Simulation summary

When Nb(CH<sub>2</sub>)(CH<sub>3</sub>) on Si-terminated NbSi<sub>2</sub>(10-12) is calculated with rev-vdW-DF2 (remark: this method missed its lab check), the E<sub>f</sub> [reference phases: Nb(s), CH<sub>4</sub>(g), H<sub>2</sub>(g)] is 0.86 eV.
When vacant N site near the boundary between SiO<sub>2</sub> and GaN(1-100) (3.4 Å into the GaN from interface 2, at a site bonded to 4 Ga, Fermi level at the VBM of GaN, against N2 molecules) is calculated with HISS (remark: one site in one model; not checked against measurements), the E<sub>form</sub>(q = +3) is -0.71 eV, the E<sub>form</sub>(q = +2) is 0.26 eV, the E<sub>form</sub>(q = +1) is 1.13 eV, the E<sub>form</sub>(q = 0) is 4.59 eV and the E<sub>form</sub>(q = -1) is 8.18 eV.
When extra H atom at an interstitial site near the amorphous Al<sub>2</sub>O<sub>3</sub>/amorphous InGaZn<sub>4</sub>O<sub>7</sub> interface (4.4 Å into the amorphous InGaZn4O7 from interface 2, bonded to 1 O at charge +1, bonded to 1 In + 1 Zn at charge -1, Fermi level at the VBM of amorphous InGaZn4O7, against H2 molecules) is calculated with DFT-r2SCAN (remark: one site in one model; not checked against measurements), the E<sub>form</sub>(q = +1) is -1.76 eV.
We ran DFT-HSE06 on Cl_i defect in amorphous In-Ga-Zn oxide, cation ratio In:Ga:Zn = 2:3:1 (mean over sites, Fermi level at the conduction band minimum, against ½Cl2) (remark: a learned potential made the glass; not checked against measurements) and found that its E<sub>form</sub>, charge state -1 is -0.57 eV.